Simulation summary

crystal & symmetry & theory & result \\
\hline
tetragonal NaLiAg2I4 & I-4, #82 & DFT-HSE06 & calculated VBM–CBM gap 3.6 eV \\
Mg3NiRh2Zn3 & P-62m & DFT-r2SCAN & volume per atom 15 Å3/atom \\
triclinic C8H17NSSi & P-1, #2 & r2SCAN+rVV10 & N-site V_zz -6.64 ×10²¹ V/m²; N-site field-gradient asymmetry parameter 0.05; abs(C_Q) for N 3.28 MHz; highest pure quadrupole resonance frequency of nitrogen 2.51 MHz; Si-site V_zz 0.83 ×10²¹ V/m²; Si-site field-gradient asymmetry parameter 0.21 \\
rhombohedral SrPd12Si6 & R-3m, #166 & DFT-r2SCAN & L* value 77; CIELAB a* -3; yellowness (b*) 5; colour coordinate C* (CIELAB) 6 \\
monoclinic CsCoScF6 & C2/m, #12 & r2SCAN+U & net magnetic moment μ 0.0 μ_B/atom \\
triclinic C6H9O9P3 & P-1, #2 & r2SCAN+rVV10 & electron DOS effective mass 4.2 m₀; conduction band effective density of states N_c at 300 K 2.2e+20 cm^-3; energy separation to the next conduction band 0.01 eV; effective hole mass 7.2 m₀; density of states effective mass of holes 11 m₀; 300 K effective density of valence-band states N_V 9.7e+20 cm^-3 \\
orthorhombic SrLaPt2In4 & Amm2, #38 & DFT-r2SCAN & intensity reflection coefficient at 450 nm 55 %; intensity reflection coefficient at 550 nm 54 %; intensity reflection coefficient at 633 nm 51 %; intensity reflection coefficient at 650 nm 51 % \\
hexagonal U2Co3Ge & P6_3/mmc, #194 & DFT-r2SCAN & intensity reflection coefficient at 450 nm 57 %; intensity reflection coefficient at 550 nm 60 %; intensity reflection coefficient at 633 nm 63 %; intensity reflection coefficient at 650 nm 63 % \\